Calculated properties

KNa2Sn2Cl7 [Imm2]
functional: r2SCAN+rVV10 shifted to the HSE06 gap
refractive index at long wavelengths: 1.97
electronic permittivity: 3.87
refractive index at 589 nm: 2.14
birefringence at long wavelengths: 0.123
birefringence at 589 nm: 0.268
onset of direct absorption at 1 per μm: 2.50 eV

Na2BiScO4 [P2/m, #10]
functional: r2SCAN shifted to the HSE06 gap
refractive index at long wavelengths: 2.11
electronic permittivity: 4.46
refractive index at 589 nm: 2.19
birefringence at long wavelengths: 0.200
birefringence at 589 nm: 0.214
Abbe number: 19